Computed values

1. MgLa2HfO6 (R-3): DFT-r2SCAN electron band mass 2.43 m_0